Simulation summary

Calculations on Hf2TiO6 (space group P42/mnm) with r2SCAN yield a crystallographic density D<sub>x</sub> of 7.82 g/cc, a formation energy with respect to competing phases of 50 meV per atom and a cohesive energy of 7.42 eV per atom.
Calculations on augelite (Al<sub>2</sub>PO<sub>7</sub>H<sub>3</sub>) with r2SCAN yield a crystallographic density D<sub>x</sub> of 2.68 g/cc, a formation energy with respect to competing phases of -9 meV per atom and a cohesive energy of 5.23 eV per atom. Experiment gives Al2PO7H3 (C2/m) a density of 2.704 g/cm³ (augelite, X-ray density).
With r2SCAN, we obtain for CaBeP (space group P63/mmc) a crystallographic density D<sub>x</sub> of 2.61 g/cc, a formation energy with respect to competing phases of 95 meV per atom, a cohesive energy of 3.96 eV per atom and a DOS at E<sub>F</sub> of 0.38 per eV per atom.
With r2SCAN, we obtain for Al<sub>4</sub>CO<sub>4</sub> (space group Cmc2<sub>1</sub>) a crystallographic density D<sub>x</sub> of 2.74 g/cc, a formation energy with respect to competing phases of -2 meV per atom and a cohesive energy of 6.21 eV per atom.
Calculations on ZnPrCsTe<sub>3</sub> (space group Cmcm) with HSE06+D3 yield a crystallographic density D<sub>x</sub> of 5.63 g/cc and a formation energy with respect to competing phases of 3 meV per atom. Measurements on it find a density of 5.379 g/cm³ (orthorhombic, 153 K, calculated from X-ray cell).
With r2SCAN+rVV10, we obtain for ordered InAs<sub>0.875</sub>P<sub>0.125</sub> (space group F-43m) a crystallographic density D<sub>x</sub> of 5.51 g/cc, a formation energy with respect to competing phases of 2 meV per atom and a cohesive energy of 3.24 eV per atom.
Calculations on Al<sub>4</sub>Fe<sub>5</sub>Si (space group P4/mmm) with revTPSS yield a crystallographic density D<sub>x</sub> of 6.16 g/cc and a DOS at E<sub>F</sub> of 0.88 per eV per atom.
Calculations on RhYGe (space group Pnma) with r2SCAN yield a crystallographic density D<sub>x</sub> of 7.83 g/cc, a formation energy with respect to competing phases of -31 meV per atom, a cohesive energy of 5.53 eV per atom and a DOS at E<sub>F</sub> of 0.40 per eV per atom.
With r2SCAN, we obtain for Ga<sub>6</sub>Co<sub>3</sub>Fe<sub>3</sub>Zr (space group P-1) a crystallographic density D<sub>x</sub> of 8.01 g/cc, a formation energy with respect to competing phases of 36 meV per atom, a cohesive energy of 4.20 eV per atom and a DOS at E<sub>F</sub> of 0.54 per eV per atom.
With r2SCAN+rVV10, we obtain for L10 GaTi (space group P4/mmm) a crystallographic density D<sub>x</sub> of 6.38 g/cc, a formation energy with respect to competing phases of -21 meV per atom, a cohesive energy of 4.51 eV per atom and a DOS at E<sub>F</sub> of 0.60 per eV per atom.
With r2SCAN, we obtain for Ga<sub>3</sub>Co<sub>8</sub>Mn<sub>4</sub>Ge (space group R-3m) a crystallographic density D<sub>x</sub> of 8.83 g/cc, a formation energy with respect to competing phases of 1 meV per atom, a cohesive energy of 4.18 eV per atom and a DOS at E<sub>F</sub> of 0.53 per eV per atom.
With r2SCAN, we obtain for Pb2MgWO6 (space group Fm-3m) a crystallographic density D<sub>x</sub> of 9.42 g/cc, a formation energy with respect to competing phases of 16 meV per atom and a cohesive energy of 5.32 eV per atom. As measured, Pb2MgWO6 (C2221) has a density of 9190 kg/m³, or 9.19 g/cm³.
Calculations on Zn<sub>3</sub>SeS<sub>2</sub> (space group Cc) with r2SCAN+rVV10 yield a crystallographic density D<sub>x</sub> of 4.62 g/cc, a formation energy with respect to competing phases of 6 meV per atom and a cohesive energy of 3.22 eV per atom.
Calculations on Ba3In2O5Cl2 (space group I4/mmm) with r2SCAN yield a crystallographic density D<sub>x</sub> of 5.79 g/cc, a formation energy with respect to competing phases of -4 meV per atom and a cohesive energy of 4.83 eV per atom.
With r2SCAN, we obtain for matlockite-type BaBrF (space group P4/nmm) a crystallographic density D<sub>x</sub> of 5.13 g/cc, a formation energy with respect to competing phases of -66 meV per atom and a cohesive energy of 4.86 eV per atom. In experiments on it, the density is 4.96 g/cm³ (tetragonal).
Calculations on CoBa<sub>3</sub>O<sub>5</sub> (space group I4/mcm) with r2SCAN+U yield a crystallographic density D<sub>x</sub> of 5.92 g/cc and a formation energy with respect to competing phases of -12 meV per atom.
With r2SCAN, we obtain for IrSr<sub>2</sub>O<sub>4</sub> (space group I4/mmm) a crystallographic density D<sub>x</sub> of 7.39 g/cc, a formation energy with respect to competing phases of 26 meV per atom, a cohesive energy of 5.33 eV per atom and a DOS at E<sub>F</sub> of 0.30 per eV per atom.
With r2SCAN+U, we obtain for LiNi2GaO4 (space group Cmmm) a crystallographic density D<sub>x</sub> of 5.95 g/cc.
Calculations on SnLi<sub>2</sub>SiS<sub>4</sub> (space group I-42m) with r2SCAN+rVV10 yield a crystallographic density D<sub>x</sub> of 3.06 g/cc, a formation energy with respect to competing phases of 25 meV per atom and a cohesive energy of 3.99 eV per atom.
With r2SCAN+U, we obtain for Ag3CoF6 (space group P21/c) a crystallographic density D<sub>x</sub> of 6.03 g/cc and a formation energy with respect to competing phases of -4 meV per atom.
With r2SCAN+U, we obtain for Bi5V2O12 (space group C2) a crystallographic density D<sub>x</sub> of 8.26 g/cc and a formation energy with respect to competing phases of 79 meV per atom.
Calculations on Al<sub>2</sub>YGe<sub>2</sub> (space group P-3m1) with r2SCAN yield a crystallographic density D<sub>x</sub> of 4.62 g/cc, a cohesive energy of 4.30 eV per atom and a DOS at E<sub>F</sub> of 0.286 per eV per atom.
With r2SCAN, we obtain for BiTh (space group Fm-3m) a crystallographic density D<sub>x</sub> of 10.71 g/cc, a cohesive energy of 4.84 eV per atom and a DOS at E<sub>F</sub> of 0.817 per eV per atom.
Calculations on Ni<sub>2</sub>Mg<sub>2</sub>H<sub>5</sub> (space group P4/mmm) with r2SCAN yield a crystallographic density D<sub>x</sub> of 4.02 g/cc, a formation energy with respect to competing phases of 38 meV per atom, a cohesive energy of 2.92 eV per atom and a DOS at E<sub>F</sub> of 0.13 per eV per atom.
Calculations on PtRh<sub>4</sub>Sr<sub>2</sub>B<sub>4</sub> (space group Fmmm) with r2SCAN yield a crystallographic density D<sub>x</sub> of 8.66 g/cc, a formation energy with respect to competing phases of -19 meV per atom, a cohesive energy of 5.75 eV per atom and a DOS at E<sub>F</sub> of 0.09 per eV per atom.
Calculations on Pd<sub>2</sub>SrAs<sub>2</sub> (space group I4/mmm) with r2SCAN+rVV10 yield a crystallographic density D<sub>x</sub> of 7.63 g/cc, a formation energy with respect to competing phases of -4 meV per atom, a cohesive energy of 4.24 eV per atom and a DOS at E<sub>F</sub> of 0.36 per eV per atom.
Calculations on CeLi<sub>2</sub>As<sub>2</sub> (space group P-3m1) with r2SCAN yield a crystallographic density D<sub>x</sub> of 4.68 g/cc, a formation energy with respect to competing phases of 12 meV per atom and a cohesive energy of 3.72 eV per atom.
With r2SCAN, we obtain for MgCsH<sub>3</sub> (space group R-3m) a crystallographic density D<sub>x</sub> of 3.20 g/cc, a formation energy with respect to competing phases of -1 meV per atom and a cohesive energy of 2.21 eV per atom.
Calculations on UN<sub>2</sub> (space group Fm-3m) with r2SCAN yield a crystallographic density D<sub>x</sub> of 12.12 g/cc, a formation energy with respect to competing phases of -37 meV per atom and a cohesive energy of 6.57 eV per atom. Measurements on UN2 (Fm-3m) find a density of 11.73 g/cm³ (cubic, theoretical density).
With r2SCAN+U, we obtain for Magnéli phase V<sub>9</sub>O<sub>17</sub> a crystallographic density D<sub>x</sub> of 4.65 g/cc and a formation energy with respect to competing phases of 2 meV per atom.
Calculations on Ti<sub>2</sub>Li<sub>6</sub>O<sub>7</sub> (space group C2/c) with r2SCAN yield a crystallographic density D<sub>x</sub> of 3.07 g/cc, a formation energy with respect to competing phases of -1 meV per atom and a cohesive energy of 5.28 eV per atom.
Calculations on Sn<sub>4</sub>Ni<sub>3</sub> (space group C2/m) with PBEsol yield a crystallographic density D<sub>x</sub> of 8.84 g/cc, a formation energy with respect to competing phases of -15 meV per atom and a DOS at E<sub>F</sub> of 0.40 per eV per atom. As measured, it has a density of 8.65 g/cm³ (298 K).